Simulation summary

| Compound | Symmetry | Functional | Result |
|---|---|---|---|
| MnTi2GeO6 | R3 | r2SCAN+U | average phonon frequency of the Mn atoms 153 cm^-1; average phonon frequency of the Ti atoms 305 cm^-1; average phonon frequency of the Ge atoms 171 cm^-1; average phonon frequency of the O atoms 397 cm^-1 |
| buetschliite (K₂Ca(CO₃)₂) | - | r2SCAN meta-GGA | average phonon frequency of the K atoms 132 cm^-1; average phonon frequency of the Ca atoms 236 cm^-1; average phonon frequency of the C atoms 1001 cm^-1; average phonon frequency of the O atoms 478 cm^-1 |
| LaYV₂O₈ | #119 | r2SCAN meta-GGA | average phonon frequency of the La atoms 148 cm^-1; average phonon frequency of the Y atoms 163 cm^-1; average phonon frequency of the V atoms 427 cm^-1; average phonon frequency of the O atoms 420 cm^-1 |
| AgInF4 | P21/c | r2SCAN meta-GGA | average phonon frequency of the Ag atoms 77 cm^-1; average phonon frequency of the In atoms 177 cm^-1; average phonon frequency of the F atoms 268 cm^-1 |
| Ba₃SnP₃ | #14 | r2SCAN+rVV10 | average phonon frequency of the Ba atoms 76 cm^-1; average phonon frequency of the Sn atoms 131 cm^-1; average phonon frequency of the P atoms 201 cm^-1 |
| Na₄FePtO₆ | #5 | r2SCAN+U | average phonon frequency of the Na atoms 232 cm^-1; average phonon frequency of the Fe atoms 218 cm^-1; average phonon frequency of the Pt atoms 186 cm^-1; average phonon frequency of the O atoms 402 cm^-1 |
| Si₂Se₃S | #8 | r2SCAN+rVV10 | average phonon frequency of the Si atoms 375 cm^-1; average phonon frequency of the Se atoms 142 cm^-1; average phonon frequency of the S atoms 253 cm^-1 |
| Mn3FeO8 | P63mc | r2SCAN+U | average phonon frequency of the Mn atoms 335 cm^-1; average phonon frequency of the Fe atoms 277 cm^-1; average phonon frequency of the O atoms 479 cm^-1 |
| Be₂SnSiP₄ | #82 | r2SCAN meta-GGA | average phonon frequency of the Be atoms 489 cm^-1; average phonon frequency of the Sn atoms 147 cm^-1; average phonon frequency of the Si atoms 356 cm^-1; average phonon frequency of the P atoms 311 cm^-1 |
| Pb₂CrO₅ | #12 | r2SCAN meta-GGA | average phonon frequency of the Pb atoms 79 cm^-1; average phonon frequency of the Cr atoms 437 cm^-1; average phonon frequency of the O atoms 389 cm^-1 |
| SrCu₂O₃ | #65 | r2SCAN meta-GGA | average phonon frequency of the Sr atoms 141 cm^-1; average phonon frequency of the Cu atoms 220 cm^-1; average phonon frequency of the O atoms 381 cm^-1 |
| WSe₂ | #186 | r2SCAN+rVV10 | average phonon frequency of the W atoms 168 cm^-1; average phonon frequency of the Se atoms 201 cm^-1 |
| BaSrZn₂F₈ | #82 | r2SCAN meta-GGA | average phonon frequency of the Ba atoms 111 cm^-1; average phonon frequency of the Sr atoms 142 cm^-1; average phonon frequency of the Zn atoms 184 cm^-1; average phonon frequency of the F atoms 255 cm^-1 |
| TiB | Pnma | r2SCAN meta-GGA | average phonon frequency of the Ti atoms 282 cm^-1; average phonon frequency of the B atoms 576 cm^-1 |
| wurtzite AlAs | P63mc | r2SCAN meta-GGA | average phonon frequency of the Al atoms 302 cm^-1; average phonon frequency of the As atoms 176 cm^-1 |
| Y₃AlTiS₇ | #173 | r2SCAN meta-GGA | average phonon frequency 221 cm^-1; θ_D (from mean phonon frequency) 424 K; largest phonon band gap 68 cm^-1; zero-point energy 41.1 meV atom⁻¹; constant-volume specific heat capacity at 298 K 0.474 kJ/(kg K) |
| CsLiCrO4 | P21/c | r2SCAN meta-GGA | average phonon frequency of the Cs atoms 56 cm^-1; average phonon frequency of the Li atoms 414 cm^-1; average phonon frequency of the Cr atoms 446 cm^-1; average phonon frequency of the O atoms 421 cm^-1 |
| CrVO₃ | #161 | r2SCAN+U | average phonon frequency of the Cr atoms 309 cm^-1; average phonon frequency of the V atoms 291 cm^-1; average phonon frequency of the O atoms 470 cm^-1 |
| Ag₃GeSe₂S₂ | #5 | r2SCAN meta-GGA | average phonon frequency of the Ag atoms 76 cm^-1; average phonon frequency of the Ge atoms 186 cm^-1; average phonon frequency of the Se atoms 141 cm^-1; average phonon frequency of the S atoms 241 cm^-1 |
| Ni2CrTi3(PO4)6 | R3 | r2SCAN+U | average phonon frequency of the Ni atoms 178 cm^-1; average phonon frequency of the Cr atoms 323 cm^-1; average phonon frequency of the Ti atoms 331 cm^-1; average phonon frequency of the P atoms 645 cm^-1; average phonon frequency of the O atoms 515 cm^-1 |
| Sr₄Se₃S | #166 | r2SCAN+rVV10 | average phonon frequency of the Sr atoms 119 cm^-1; average phonon frequency of the Se atoms 125 cm^-1; average phonon frequency of the S atoms 193 cm^-1 |
| Sc₂IrO₆ | #136 | r2SCAN meta-GGA | average phonon frequency 372 cm^-1; θ_D (from mean phonon frequency) 713 K; largest phonon band gap 0 cm^-1; zero-point energy 69.2 meV atom⁻¹; constant-volume specific heat capacity at 298 K 0.448 kJ/(kg K) |
| CuCr₃O₈ | #12 | r2SCAN+U | average phonon frequency of the Cu atoms 142 cm^-1; average phonon frequency of the Cr atoms 384 cm^-1; average phonon frequency of the O atoms 444 cm^-1 |
| NaLiSe | #62 | r2SCAN meta-GGA | average phonon frequency of the Na atoms 153 cm^-1; average phonon frequency of the Li atoms 318 cm^-1; average phonon frequency of the Se atoms 116 cm^-1 |
| RbCeSe₂ | #166 | r2SCAN+rVV10 | average phonon frequency of the Rb atoms 79 cm^-1; average phonon frequency of the Ce atoms 110 cm^-1; average phonon frequency of the Se atoms 121 cm^-1 |
| NaO₃ | #44 | r2SCAN meta-GGA | average phonon frequency of the Na atoms 181 cm^-1; average phonon frequency of the O atoms 403 cm^-1 |
| Y₂MnO₄(AsO₄) | #119 | r2SCAN+U | average phonon frequency of the Y atoms 187 cm^-1; average phonon frequency of the Mn atoms 378 cm^-1; average phonon frequency of the As atoms 339 cm^-1; average phonon frequency of the O atoms 443 cm^-1 |
| Ag₃VSe₄ | #215 | r2SCAN+rVV10 | average phonon frequency of the Ag atoms 93 cm^-1; average phonon frequency of the V atoms 265 cm^-1; average phonon frequency of the Se atoms 155 cm^-1 |
| CuSnF₆ | #2 | r2SCAN meta-GGA | average phonon frequency of the Cu atoms 213 cm^-1; average phonon frequency of the Sn atoms 217 cm^-1; average phonon frequency of the F atoms 302 cm^-1 |
| BiPt₃O₈ | #186 | r2SCAN meta-GGA | average phonon frequency 378 cm^-1; θ_D (from mean phonon frequency) 725 K; largest phonon band gap 25 cm^-1; zero-point energy 70.3 meV atom⁻¹; constant-volume specific heat capacity at 298 K 0.240 kJ/(kg K) |
| MnSc₂TeO₈ | #65 | r2SCAN+U | average phonon frequency of the Mn atoms 320 cm^-1; average phonon frequency of the Sc atoms 286 cm^-1; average phonon frequency of the Te atoms 252 cm^-1; average phonon frequency of the O atoms 458 cm^-1 |
| Ba4Au3Si20 | Pm-3n | r2SCAN meta-GGA | average phonon frequency of the Ba atoms 72 cm^-1; average phonon frequency of the Au atoms 90 cm^-1; average phonon frequency of the Si atoms 293 cm^-1 |